Task: estimate the transition-state theory on r²SCAN+rVV10 result for the reaction Ru(EtCp)* + H2 → RuH* + EtCpH on methylated amorphous SiO2 (a model of SiOCH), with 2.8 Si-CH3 and 1.4 OH per nm², carrying the product of O-H* + Ru(EtCp)2 → O-Ru(EtCp)* + EtCpH (1.45 nm² cell, gas at 10 Pa) (remark: not checked against measurements; one patch of a glass that a learned potential made; the precursor's own reaction is doubtful; the slab may have a lower form).
Answer: Arrhenius activation energy of desorption of the gaseous product (250 °C) 1.81 eV, log10 of the prefactor of desorption of the gaseous product in s⁻¹ (250 °C) 19.1 and log10 of the rate constant of desorption of the gaseous product in s⁻¹ (250 °C) 1.6

Q: What does transition-state theory on r²SCAN+rVV10 give for the reaction [C2H5O]* + MoCl5 → Cl* + [C2H5O]MoCl4 at a full inhibitor layer of ethanol (bound by EtOH + OH* → C2H5O* + H2O; 5.4 per nm²) on amorphous Al<sub>2</sub>O<sub>3</sub> surface with an OH density of 7.2 nm⁻² (supercell area 1.11 nm², p<sub>gas</sub> = 10 Pa) (remark: not checked against measurements; in the adsorbed product the ligand only bridges to the surface; one patch of a glass that a learned potential made; the slab has a lower form; with estimated vibrations)?
A: The Arrhenius activation energy of desorption of the gaseous product (400 °C) is 1.21 eV, the log10 of the prefactor of desorption of the gaseous product in s⁻¹ (400 °C) is 20.9 and the log10 of the rate constant of desorption of the gaseous product in s⁻¹ (400 °C) is 11.8.

Task: estimate the transition-state theory on ωB97M-V//r²SCAN+rVV10 result for the reaction C6H5S* + H2O → PhSH + OH* at a full inhibitor layer of benzenethiol (bound by PhSH + OH* → C6H5S* + H2O; 4.2 per nm²) on amorphous HfO<sub>2</sub> surface with an OH density of 6.7 nm⁻² (supercell area 1.19 nm², p<sub>gas</sub> = 10 Pa) (remark: r2SCAN+rVV10 missed its lab check on layers' densities and losses; one patch of a glass that a learned potential made; with estimated vibrations).
Answer: Arrhenius activation energy of desorption of the gaseous product (250 °C) 0.76 eV and log10 of the rate constant of desorption of the gaseous product in s⁻¹ (250 °C) 9.6

Task: estimate the transition-state theory on optB88-vdW//r²SCAN+rVV10 result for the reaction N-H* + RuCp2 → N-Ru(C5H5)* + CpH (RuCp2 = bis(cyclopentadienyl)ruthenium) on non-crystalline Si<sub>3</sub>N<sub>4</sub> with 4.3 surface NH<sub>2</sub> and 4.3 surface NH per square nanometer (supercell area 1.16 nm², p<sub>gas</sub> = 10 Pa) (remark: not checked against measurements; its edge-sharing tetrahedra may be unusually reactive; one patch of a glass that a learned potential made; the slab has a lower form).
Answer: Arrhenius activation energy of desorption of the gaseous product (250 °C) 0.79 eV and log10 of the rate constant of desorption of the gaseous product in s⁻¹ (250 °C) 10.8